Calculated properties

Calculations on La2MnO4 [I4/mmm, No. 139] with r²SCAN+rVV10 yield a volume of 14 Å3/atom. With r²SCAN, we obtain for CaN2Zn2 [I4/mmm, No. 139] a theoretical density of 5.18 g/cm³ and an E_coh of 3.16 eV per atom. With r²SCAN, we obtain for zircon-type HfO4Si an incompressibility of 237 GPa. Calculations on BiO6UY [P3m1, No. 156] with r²SCAN+rVV10 yield a net magnetic moment μ of 0.0 μB per atom. With HSE06, we obtain for LiNa2O4V [I-42m, No. 121] a calculated Eg^dir of 5.65 eV. With r²SCAN+U, we obtain for Mn9O10 [P2] a largest atomic magnetic moment of 4.01 μB, a saturation magnetization of 0.14 T and an energy change from FM to the most stable non-FM ordering of -91.6 meV per magnetic atom. With HSE06, we obtain for CuAuS [I4/mmm] (no spin) a calculated VBM–CBM gap of 0.2 eV. Calculations on LiO4V3 [Pmmm, No. 47] with r²SCAN+U yield an E_form of -2.3 eV per atom. With r²SCAN, we obtain for BaSiN2 [Cmce] a theoretical density of 5.27 g/cm³, an energy relative to competing phases of -133 meV atom⁻¹ and an E_coh of 5.44 eV per atom. With r²SCAN+U, we obtain for MnO5Sr2Tc [Ima2, No. 46] a calculated VBM–CBM gap of 1.6 eV. With PBE, we obtain for Sc3ReC4 [Immm] an incompressibility of 192 GPa. With r²SCAN+D4, we obtain for BiHgIO2 [P2_1/m, No. 11] a volume of 24 Å3/atom. With r²SCAN, we obtain for CrB2O4 [P21/c] a theoretical density of 3.33 g/cm³, an energy relative to competing phases of 88 meV atom⁻¹ and an E_coh of 6.23 eV per atom. With r²SCAN+U, we obtain for Pb2CrVO6 [P21/m] a volume of 14 Å3/atom. With r²SCAN, we obtain for F6GePb [R-3m, No. 166] a theoretical density of 6.40 g/cm³ and an E_coh of 4.18 eV per atom. Calculations on RbVI3 [P63/mmc] with r²SCAN+U yield a calculated VBM–CBM gap of 2.9 eV. Calculations on alpha-BrHfN with r²SCAN+rVV10 yield a theoretical density of 7.18 g/cm³, an energy relative to competing phases of 22 meV atom⁻¹ and an E_coh of 6.25 eV per atom. With r²SCAN linear response, we obtain for F12K4MnPd3 [P-1, No. 2] (transition: Curie) a linear-response mean-field estimate of the Curie point of 788 K, a θCW (linear response) of -445 K, a magnon band width W_mag (linear-response method) of 316 meV and a spin-wave stiffness D from linear response of 1735 meV Å². Calculations on Mg2FeO4 [C2/c] with r²SCAN+U yield an E_form of -2.3 eV per atom. With PBE, we obtain for Ga2Ru [Fddd, No. 70] a theoretical density of 9.22 g/cm³, an energy relative to competing phases of -52 meV atom⁻¹ and an E_coh of 4.39 eV per atom. With r²SCAN, we obtain for CeRh3 [Pm-3m, No. 221] an incompressibility of 186 GPa. Calculations on KRhTlH7 [Cm] with HSE06 yield a calculated Eg^dir of 3.38 eV. With r²SCAN, we obtain for KPdRb [F-43m, No. 216] a calculated VBM–CBM gap of 0.9 eV. With r²SCAN, we obtain for Cl4CsOPa [P4/mcc, No. 124] (nonmagnetic calculation) an E_form of -2.6 eV per atom.